{"compound": "triclinic Ga2Au2Cu5", "space_group": "P-1", "method": "DFT (r2SCAN)", "free-carrier plasma energy without interband screening [eV]": 5.63, "lowest bare plasma energy over all polarisations [eV]": 5.04, "lowest volume plasmon energy E_p [eV]": 12.55, "localised surface plasmon Q factor (−ε_1/ε_2) for 633 nm light": 0.72, "solar absorptance of an opaque sample [%]": 28, "visible light transmittance of a 10 nm film [%]": 25}
{"compound": "SrRhPtSi2", "space_group": "I-4m2", "method": "DFT (r2SCAN)", "free-carrier plasma energy without interband screening [eV]": 4.16, "lowest bare plasma energy over all polarisations [eV]": 4.03, "lowest volume plasmon energy E_p [eV]": 15.76, "localised surface plasmon Q factor (−ε_1/ε_2) for 633 nm light": 0.36, "solar absorptance of an opaque sample [%]": 45, "visible light transmittance of a 10 nm film [%]": 41}
{"compound": "orthorhombic Au5AgMg2", "space_group": "Pbam", "method": "DFT (r2SCAN)", "free-carrier plasma energy without interband screening [eV]": 7.36, "lowest bare plasma energy over all polarisations [eV]": 7.26, "localised surface plasmon Q factor (−ε_1/ε_2) for 633 nm light": 1.8, "solar absorptance of an opaque sample [%]": 19, "visible light transmittance of a 10 nm film [%]": 40, "hyperbolic bandwidth [eV]": 0.00}
{"compound": "monoclinic BiSnLa4Te2", "space_group": "P2/m", "method": "r2SCAN+rVV10", "free-carrier plasma energy without interband screening [eV]": 3.01, "lowest volume plasmon energy E_p [eV]": 0.78, "optical transparency window width ΔE above the plasmon [eV]": 0.00, "solar absorptance of an opaque sample [%]": 64, "visible light transmittance of a 10 nm film [%]": 40, "hyperbolic bandwidth [eV]": 0.00}
{"compound": "Pd6BiTe", "space_group": "P4/mmm", "method": "DFT (r2SCAN)", "free-carrier plasma energy without interband screening [eV]": 3.46, "lowest bare plasma energy over all polarisations [eV]": 2.76, "lowest volume plasmon energy E_p [eV]": 13.44, "localised surface plasmon Q factor (−ε_1/ε_2) for 633 nm light": 0.19, "solar absorptance of an opaque sample [%]": 39, "visible light transmittance of a 10 nm film [%]": 18}
{"compound": "monoclinic Al2Cu8Si", "space_group": "C2/m", "method": "DFT (r2SCAN)", "free-carrier plasma energy without interband screening [eV]": 7.23, "lowest bare plasma energy over all polarisations [eV]": 6.81, "lowest volume plasmon energy E_p [eV]": 17.54, "localised surface plasmon Q factor (−ε_1/ε_2) for 633 nm light": 0.66, "solar absorptance of an opaque sample [%]": 27, "visible light transmittance of a 10 nm film [%]": 31}
{"compound": "tetragonal Ru2Y3Ge", "space_group": "P4/mmm", "method": "DFT (r2SCAN)", "free-carrier plasma energy without interband screening [eV]": 4.82, "lowest bare plasma energy over all polarisations [eV]": 3.64, "lowest volume plasmon energy E_p [eV]": 13.24, "localised surface plasmon Q factor (−ε_1/ε_2) for 633 nm light": 0.25, "solar absorptance of an opaque sample [%]": 41, "visible light transmittance of a 10 nm film [%]": 30}
{"compound": "orthorhombic In5Pd2Sr", "space_group": "Immm", "method": "DFT (r2SCAN)", "free-carrier plasma energy without interband screening [eV]": 4.81, "lowest bare plasma energy over all polarisations [eV]": 4.24, "lowest volume plasmon energy E_p [eV]": 11.45, "localised surface plasmon Q factor (−ε_1/ε_2) for 633 nm light": 0.67, "solar absorptance of an opaque sample [%]": 32, "visible light transmittance of a 10 nm film [%]": 24}